LaOF(001) (P4/nmm)/LaOCl(001) (P4/nmm) heterostructure by r²SCAN+rVV10 with HSE06 band edges => valence band discontinuity ΔE_v (positive if higher in LaOF) -0.0297 eV, conduction band discontinuity ΔE_c (positive if higher in LaOF) 0.762 eV
MgO(100) (Fm-3m)/SrIn2P2(0001) (P6_3/mmc) heterostructure by r²SCAN+rVV10 with HSE06 band edges => valence band discontinuity ΔE_v (positive if higher in MgO) -3.27 eV, conduction band discontinuity ΔE_c (positive if higher in MgO) 2.42 eV
R-3 La4Ti3O12(10-14) on I4mm BaSrTi2O6(110) [perovskite (100)] by r²SCAN+rVV10 with HSE06 band edges => valence band discontinuity ΔE_v (positive if higher in La4Ti3O12) -0.0844 eV, conduction band discontinuity ΔE_c (positive if higher in La4Ti3O12) 1.11 eV
ZnSiN2(010) (Pna2_1)/GeAsSe(001) (Pnna) heterostructure, lattice match 2 by r²SCAN+rVV10 with HSE06 band edges => valence band discontinuity ΔE_v (positive if higher in ZnSiN2) -0.233 eV, conduction band discontinuity ΔE_c (positive if higher in ZnSiN2) 2.37 eV
PbTe(100) (Fm-3m)/Rb2CaH4(001) (I4/mmm) heterostructure by r²SCAN+rVV10 with HSE06 band edges => valence band discontinuity ΔE_v (positive if higher in PbTe) 1.84 eV, conduction band discontinuity ΔE_c (positive if higher in PbTe) -2.20 eV
Pm-3m KMgF3(110) on I-42d ZnCN2(110) by r²SCAN+rVV10 with HSE06 band edges => valence band discontinuity ΔE_v (positive if higher in KMgF3) -3.90 eV, conduction band discontinuity ΔE_c (positive if higher in KMgF3) 0.975 eV
KF(100) (Fm-3m)/CsS(010) (Immm) heterostructure, lattice match 2 by r²SCAN+rVV10 with HSE06 band edges => valence band discontinuity ΔE_v (positive if higher in KF) -4.43 eV, conduction band discontinuity ΔE_c (positive if higher in KF) 1.26 eV
F-43m InP(110) on Cmcm InVO4(001) by r²SCAN+rVV10 with HSE06 band edges => valence band discontinuity ΔE_v (positive if higher in InP) 2.16 eV, conduction band discontinuity ΔE_c (positive if higher in InP) -1.11 eV
MgO(100) (Fm-3m)/AlSb(100) (F-43m) heterostructure, lattice match 2 by r²SCAN+rVV10 with HSE06 band edges => valence band discontinuity ΔE_v (positive if higher in MgO) -3.60 eV, conduction band discontinuity ΔE_c (positive if higher in MgO) 1.54 eV
ZnCr2O4(100) (Fd-3m)/BaTiO3(100) (P4mm) heterostructure by r²SCAN+rVV10 with HSE06 band edges => valence band discontinuity ΔE_v (positive if higher in ZnCr2O4) 0.559 eV, conduction band discontinuity ΔE_c (positive if higher in ZnCr2O4) 1.53 eV
CaI2(0001) (P-3m1)/Pd3P2S8(0001) (P-3m1) heterostructure by r²SCAN+rVV10 with HSE06 band edges => valence band discontinuity ΔE_v (positive if higher in CaI2) 0.214 eV, conduction band discontinuity ΔE_c (positive if higher in CaI2) 1.97 eV
AlGaAs2(100) (P-4m2) [zincblende (110)]/Ga2AsP(100) (P-4m2) [zincblende (110)] heterostructure by r²SCAN+rVV10 with HSE06 band edges => valence band discontinuity ΔE_v (positive if higher in AlGaAs2) -0.0364 eV, conduction band discontinuity ΔE_c (positive if higher in AlGaAs2) -0.0462 eV
I4/mcm CsN3(100) on P41212 TeO2(110) by r²SCAN+rVV10 with HSE06 band edges => valence band discontinuity ΔE_v (positive if higher in CsN3) 0.0146 eV, conduction band discontinuity ΔE_c (positive if higher in CsN3) 1.29 eV
LuNbO4(110) (C2/c)/MgTe2O5(010) (Pbcn) heterostructure by r²SCAN+rVV10 with HSE06 band edges => valence band discontinuity ΔE_v (positive if higher in LuNbO4) -1.06 eV, conduction band discontinuity ΔE_c (positive if higher in LuNbO4) 0.870 eV
Si(111) (Fd-3m)/PbCl2(001) (Pnma) heterostructure by r²SCAN+rVV10 with HSE06 band edges => valence band discontinuity ΔE_v (positive if higher in Si) 3.45 eV, conduction band discontinuity ΔE_c (positive if higher in Si) 0.312 eV
LaTaO4(001) (P2_1/c)/KCl(110) (Fm-3m) heterostructure by r²SCAN+rVV10 with HSE06 band edges => valence band discontinuity ΔE_v (positive if higher in LaTaO4) 0.534 eV, conduction band discontinuity ΔE_c (positive if higher in LaTaO4) -1.06 eV
CaZrO3(100) (Pnma)/BiFeO3(11-20) (R3c) heterostructure by r²SCAN+rVV10 with HSE06 band edges => valence band discontinuity ΔE_v (positive if higher in CaZrO3) -1.08 eV, conduction band discontinuity ΔE_c (positive if higher in CaZrO3) 1.18 eV
BN(110) (F-43m)/GeO2(110) (P4_2/mnm) heterostructure by r²SCAN+rVV10 with HSE06 band edges => valence band discontinuity ΔE_v (positive if higher in BN) 2.35 eV, conduction band discontinuity ΔE_c (positive if higher in BN) 4.39 eV
LuNbO4(010) (C2/c)/Bi2GeTe4(0001) (R-3m) heterostructure by r²SCAN+rVV10 with HSE06 band edges => valence band discontinuity ΔE_v (positive if higher in LuNbO4) -3.29 eV, conduction band discontinuity ΔE_c (positive if higher in LuNbO4) 1.57 eV
InSb(110) (F-43m)/RbLaO2(0001) (R-3m) heterostructure, lattice match 2 by r²SCAN+rVV10 with HSE06 band edges => valence band discontinuity ΔE_v (positive if higher in InSb) 0.136 eV, conduction band discontinuity ΔE_c (positive if higher in InSb) -4.52 eV
Pbca HfO2(001) on Fm-3m CaTe(100) by r²SCAN+rVV10 with HSE06 band edges => valence band discontinuity ΔE_v (positive if higher in HfO2) -3.74 eV, conduction band discontinuity ΔE_c (positive if higher in HfO2) 0.243 eV
BaF2(110) (Fm-3m)/RbYS2(10-14) (R-3m) heterostructure by r²SCAN+rVV10 with HSE06 band edges => valence band discontinuity ΔE_v (positive if higher in BaF2) -4.58 eV, conduction band discontinuity ΔE_c (positive if higher in BaF2) 1.03 eV
BeO(11-20) (P6_3mc)/CdSe(10-10) (P6_3mc) heterostructure by r²SCAN+rVV10 with HSE06 band edges => valence band discontinuity ΔE_v (positive if higher in BeO) -2.71 eV, conduction band discontinuity ΔE_c (positive if higher in BeO) 5.43 eV
Fm-3m NaCl(100) on Cmcm InPO4(010), fit 2 by r²SCAN+rVV10 with HSE06 band edges => valence band discontinuity ΔE_v (positive if higher in NaCl) 0.863 eV, conduction band discontinuity ΔE_c (positive if higher in NaCl) 3.02 eV